Computed values

1. Na2AgCl3 in P-3m1: HSE06 ΘD (elastic) 220.4 K
2. Ni2V3Ge3 in Cmcm: PBE largest atomic spin magnetic moment 0.010 μB
3. Fe3Au8 in C2/m: HSE06 heat of formation -0.07 eV per atom
4. Pd3Pt5 in R-3m: EAM (force field) modulus of rigidity (Hill average) 65.14 GPa, polycrystalline Young's modulus (Hill) 181.3 GPa, second-order elastic constant C11 382.4 GPa, second-order elastic constant C12 237.9 GPa, second-order elastic constant C13 221.9 GPa, second-order elastic constant C33 377.7 GPa